Calculations on Cu₂BaSeS (P4/nmm) with r2SCAN yield a degree of cancellation of the positive CTE contribution by negative thermal expansion (NTE) modes at T = 300 K, calculated with r2SCAN of 0.0 %.
Calculations on Ba₂Tl₂O₃ (I2₁3) with r2SCAN yield a degree of cancellation of the positive CTE contribution by negative thermal expansion (NTE) modes at T = 300 K, calculated with r2SCAN of 0.0 %.